DFT results

At the PBEsol level, the 4-formula-unit SrTiO₃ perovskite supercell with 1 La substituted for Sr and 1 Al for Ti (lowest-energy configuration found, (001) film coherently strained to SrMoO₃, space group P1) (remark: not checked against measurements; for one orientation of the dopants) shows a lowest optical phonon frequency ω(Γ) for the 20-atom cell with no LO-TO correction of 43 cm-1 and an ω_max(Γ) (optical modes, 20-atom cell, no LO-TO splitting) of 800 cm-1.
At the r²SCAN+rVV10//rev-vdW-DF2 level, SiH₃Cl on W(110) (remark: the same calculation in rev-vdW-DF2 missed its lab check; some starts fell apart, so it may be short-lived) shows an adsorption energy E_ads (negative = bound) of -3.22 eV and an energy of formation from SiH₄(g), HCl(g) and H₂(g) of -4.01 eV.
At the r²SCAN+rVV10 level, a freestanding (110)-oriented tetragonal HfO₂ (P42/nmc) thin film with a thickness of 2 cation layers (symmetry-restricted bare slab, Miller indices for a 3.6 × 3.6 × 5.2 Å cell) (remark: not checked against measurements; keeps its phase only while its symmetry is held) shows an avg. cation Bader charge, cation layer no. 1 from surface, avg. of both faces of 2.55 e.
At the HSE06 on r²SCAN geometries level, the O recoil in Si₂N₂O (sinoite structure, c < b < a, PKA bonded to 2 Si, 200-atom supercell, 0 K, recoil direction about 3° from [0-10] and 100° from the direction to a bonded neighbor, single trajectory, PKA energy 13.1 eV) (remark: not checked against measurements) shows a maximum potential energy along the trajectory relative to the perfect crystal of 12.19 eV.
According to PBE0-D3(BJ)//ωB97X-D3(BJ), gaseous MoFCl2⁺ (triplet, cation of: dichlorofluoromolybdenum) (remark: the singlet is spin-contaminated, so the true gap is probably about twice this) has a singlet–triplet splitting ΔE_ST (singlet minus triplet, no ZPE) of 0.28 eV.
According to RPBE//r²SCAN+rVV10, the reaction HfCp2Me2 → C12H15Hf* + H* (by C-H scission, with the H going to the surface's N; HfCp2Me2 = bis(cyclopentadienyl)dimethylhafnium) on pristine TiN(100) (A = 1.16 nm² per cell) (remark: r2SCAN+rVV10 missed its lab check on barriers) has an activation barrier relative to the adsorbed state of 1.46 eV and a transition-state level, with the zero of energy at the separated reactants of 1.91 eV.
According to transition-state theory on rev-vdW-DF2//r²SCAN+rVV10, the reaction [C6H6N]* + Ru(tmm)(CO)3 → [C6H6N]Ru(tmm)(CO)2* + CO (Ru(tmm)(CO)3 = tricarbonyl(trimethylenemethane)ruthenium) at a full inhibitor layer of aniline (bound by aniline + OH* → C6H6N* + H2O; 2.7 per nm²) on amorphous TiO₂ with 4.1 OH/nm² (1.46 nm² supercell, gas pressure 10 Pa) (remark: not checked against measurements; an unconfirmed saddle; one patch of a glass that a learned potential made; the separated products may be too high; with estimated vibrations) has a log10 of the net rate per site in s⁻¹ at 150 °C, ignoring competing reactions of -15.3, a log10 of the net rate per site in s⁻¹ at 250 °C, ignoring competing reactions of -12.6 and a log10 of the net rate per site in s⁻¹ at 350 °C, ignoring competing reactions of -10.7.
At the HSE06 on r²SCAN geometries level, an O atom (bonded to 1 Ga and 2 Zn; 2.27 Å from the defect) at an O vacancy holding one H (charge +1; as H on metal; the missing O was bonded to 3 Ga and 1 Zn; nearest metals Ga at 2.1 Å, Zn at 2.2 Å, Ga at 2.4 Å, Ga at 2.5 Å and Ga at 3.1 Å) in a-InGaZnO₄ at a low density of 5.53 g/cm³ (remark: such values missed their lab check; a learned potential made the glass; the structure isn't a minimum in HSE06) shows a C_Q (e²qQ/h) of ¹⁷O of 4.89 MHz.